Calculated properties

At the r2SCAN level, D019 ZrNi₃ shows a Zr root mean square displacement (1D RMSD) at 298 K of 0.064 Å and a Ni root mean square displacement (1D RMSD) at 298 K of 0.070 Å. At the r2SCAN+rVV10 level, Ca3P2 [Ia-3] shows a Ca root mean square displacement (1D RMSD) at 298 K of 0.105 Å and a P root mean square displacement (1D RMSD) at 298 K of 0.102 Å. According to r2SCAN+rVV10, ZnAs2O4 [P21/c] has a Zn root mean square displacement (1D RMSD) at 298 K of 0.112 Å, an As root mean square displacement (1D RMSD) at 298 K of 0.103 Å and an O root mean square displacement (1D RMSD) at 298 K of 0.122 Å. At the r2SCAN level, Ca3Pd2 [R-3] shows a Ca root mean square displacement (1D RMSD) at 298 K of 0.116 Å and a Pd root mean square displacement (1D RMSD) at 298 K of 0.125 Å. According to r2SCAN, calcium selenate [#64] has a Ca root mean square displacement (1D RMSD) at 298 K of 0.089 Å, a Se root mean square displacement (1D RMSD) at 298 K of 0.078 Å and an O root mean square displacement (1D RMSD) at 298 K of 0.111 Å. At the r2SCAN+U level, MnZrSnO₆ [#102] shows a Mn root mean square displacement (1D RMSD) at 298 K of 0.053 Å, a Zr root mean square displacement (1D RMSD) at 298 K of 0.064 Å, a Sn root mean square displacement (1D RMSD) at 298 K of 0.056 Å and an O root mean square displacement (1D RMSD) at 298 K of 0.074 Å. At the r2SCAN level, TlIn₃S₅ [#12] shows a Tl root mean square displacement (1D RMSD) at 298 K of 0.203 Å, an In root mean square displacement (1D RMSD) at 298 K of 0.135 Å and a S root mean square displacement (1D RMSD) at 298 K of 0.124 Å. At the r2SCAN+rVV10 level, Sn(SO4)2·2H2O [P21/c] shows a Sn root mean square displacement (1D RMSD) at 298 K of 0.095 Å, a H root mean square displacement (1D RMSD) at 298 K of 0.171 Å, a S root mean square displacement (1D RMSD) at 298 K of 0.102 Å and an O root mean square displacement (1D RMSD) at 298 K of 0.130 Å. According to r2SCAN+rVV10, Cs₂SiS₃ [#12] has a Cs root mean square displacement (1D RMSD) at 298 K of 0.168 Å, a Si root mean square displacement (1D RMSD) at 298 K of 0.129 Å and a S root mean square displacement (1D RMSD) at 298 K of 0.159 Å. At the r2SCAN level, neodymium formate [#160] shows a Nd root mean square displacement (1D RMSD) at 298 K of 0.075 Å, a H root mean square displacement (1D RMSD) at 298 K of 0.209 Å, a C root mean square displacement (1D RMSD) at 298 K of 0.108 Å and an O root mean square displacement (1D RMSD) at 298 K of 0.116 Å. According to r2SCAN, NaTlF₄ [#152] has a Na root mean square displacement (1D RMSD) at 298 K of 0.123 Å, a Tl root mean square displacement (1D RMSD) at 298 K of 0.087 Å and a F root mean square displacement (1D RMSD) at 298 K of 0.123 Å. According to r2SCAN, CoNi₇Si₈ [#2] has a Co root mean square displacement (1D RMSD) at 298 K of 0.062 Å, a Ni root mean square displacement (1D RMSD) at 298 K of 0.066 Å and a Si root mean square displacement (1D RMSD) at 298 K of 0.069 Å. According to r2SCAN, MgCd₂S₃ [#44] has a Mg root mean square displacement (1D RMSD) at 298 K of 0.117 Å, a Cd root mean square displacement (1D RMSD) at 298 K of 0.127 Å and a S root mean square displacement (1D RMSD) at 298 K of 0.112 Å. According to r2SCAN+rVV10, PbS [P63mc] has a Pb root mean square displacement (1D RMSD) at 298 K of 0.126 Å and a S root mean square displacement (1D RMSD) at 298 K of 0.126 Å. At the r2SCAN level, monoclinic sodium hexafluoroaluminate shows a Na root mean square displacement (1D RMSD) at 298 K of 0.121 Å, an Al root mean square displacement (1D RMSD) at 298 K of 0.083 Å and a F root mean square displacement (1D RMSD) at 298 K of 0.119 Å. At the r2SCAN+rVV10 level, ordered Mg₀.₅Cd₀.₂₅Zn₀.₂₅Se [#121] shows a Mg root mean square displacement (1D RMSD) at 298 K of 0.123 Å, a Cd root mean square displacement (1D RMSD) at 298 K of 0.132 Å, a Zn root mean square displacement (1D RMSD) at 298 K of 0.122 Å and a Se root mean square displacement (1D RMSD) at 298 K of 0.112 Å. According to r2SCAN, BaMn₂O₄(O₂)₂ [#70] has a Ba root mean square displacement (1D RMSD) at 298 K of 0.114 Å, a Mn root mean square displacement (1D RMSD) at 298 K of 0.093 Å and an O root mean square displacement (1D RMSD) at 298 K of 0.118 Å. According to r2SCAN+rVV10, Ba₂MgZrS₅ [#36] has a Ba root mean square displacement (1D RMSD) at 298 K of 0.104 Å, a Mg root mean square displacement (1D RMSD) at 298 K of 0.115 Å, a Zr root mean square displacement (1D RMSD) at 298 K of 0.099 Å and a S root mean square displacement (1D RMSD) at 298 K of 0.098 Å. At the r2SCAN level, BaBi₆O₄(PO₄)₄ [#2] shows a Ba root mean square displacement (1D RMSD) at 298 K of 0.093 Å, a Bi root mean square displacement (1D RMSD) at 298 K of 0.096 Å, a P root mean square displacement (1D RMSD) at 298 K of 0.082 Å and an O root mean square displacement (1D RMSD) at 298 K of 0.109 Å. According to r2SCAN+rVV10, CuScTe₂ [#160] has a Cu root mean square displacement (1D RMSD) at 298 K of 0.118 Å, a Sc root mean square displacement (1D RMSD) at 298 K of 0.103 Å and a Te root mean square displacement (1D RMSD) at 298 K of 0.098 Å. At the r2SCAN level, Ba(NH3)(BH4)2 [Pnma] shows a Ba root mean square displacement (1D RMSD) at 298 K of 0.136 Å, a B root mean square displacement (1D RMSD) at 298 K of 0.153 Å, a N root mean square displacement (1D RMSD) at 298 K of 0.186 Å and a H root mean square displacement (1D RMSD) at 298 K of 0.263 Å. According to r2SCAN+rVV10, ordered Ba₀.₅Ca₀.₅Te₂ [#125] has a Ba root mean square displacement (1D RMSD) at 298 K of 0.115 Å, a Ca root mean square displacement (1D RMSD) at 298 K of 0.120 Å and a Te root mean square displacement (1D RMSD) at 298 K of 0.119 Å. At the r2SCAN level, spinel AgInCr₄S₈ shows an Ag root mean square displacement (1D RMSD) at 298 K of 0.109 Å, an In root mean square displacement (1D RMSD) at 298 K of 0.085 Å, a Cr root mean square displacement (1D RMSD) at 298 K of 0.078 Å and a S root mean square displacement (1D RMSD) at 298 K of 0.083 Å. At the r2SCAN level, Ag₂Cr₂TiS₆ [#162] shows an Ag root mean square displacement (1D RMSD) at 298 K of 0.204 Å, a Cr root mean square displacement (1D RMSD) at 298 K of 0.089 Å, a Ti root mean square displacement (1D RMSD) at 298 K of 0.145 Å and a S root mean square displacement (1D RMSD) at 298 K of 0.099 Å. According to r2SCAN, orthorhombic zinc monoantimonide has a Zn root mean square displacement (1D RMSD) at 298 K of 0.124 Å and a Sb root mean square displacement (1D RMSD) at 298 K of 0.098 Å. According to r2SCAN+rVV10, CrTeS4 [P2/m] has a Cr root mean square displacement (1D RMSD) at 298 K of 0.083 Å, a Te root mean square displacement (1D RMSD) at 298 K of 0.093 Å and a S root mean square displacement (1D RMSD) at 298 K of 0.094 Å. At the r2SCAN level, Sr4Hf3SnO12 [P-1] shows a Sr root mean square displacement (1D RMSD) at 298 K of 0.084 Å, a Hf root mean square displacement (1D RMSD) at 298 K of 0.054 Å, a Sn root mean square displacement (1D RMSD) at 298 K of 0.052 Å and an O root mean square displacement (1D RMSD) at 298 K of 0.087 Å. According to r2SCAN, Ca₆Sn₂Ge [#189] has a Ca root mean square displacement (1D RMSD) at 298 K of 0.117 Å, a Sn root mean square displacement (1D RMSD) at 298 K of 0.107 Å and a Ge root mean square displacement (1D RMSD) at 298 K of 0.111 Å. According to r2SCAN, Ag₂MgF₈ [#14] has an Ag root mean square displacement (1D RMSD) at 298 K of 0.103 Å, a Mg root mean square displacement (1D RMSD) at 298 K of 0.106 Å and a F root mean square displacement (1D RMSD) at 298 K of 0.137 Å. According to r2SCAN+rVV10, calcium iodide [#164] has a Ca root mean square displacement (1D RMSD) at 298 K of 0.153 Å and an I root mean square displacement (1D RMSD) at 298 K of 0.153 Å. According to r2SCAN, Sc₂TiO₅ [#36] has a Sc root mean square displacement (1D RMSD) at 298 K of 0.063 Å, a Ti root mean square displacement (1D RMSD) at 298 K of 0.064 Å and an O root mean square displacement (1D RMSD) at 298 K of 0.080 Å. At the r2SCAN level, AgHg2AlS4 [I-42m] shows an Ag root mean square displacement (1D RMSD) at 298 K of 0.186 Å, a Hg root mean square displacement (1D RMSD) at 298 K of 0.183 Å, an Al root mean square displacement (1D RMSD) at 298 K of 0.109 Å and a S root mean square displacement (1D RMSD) at 298 K of 0.128 Å.